We ran DFT-PBEsol on the (001) face of YGe (I41/amd, No. 141) (film thickness 10.6 Å) and found that its surface energy σ is 1.04 J m⁻².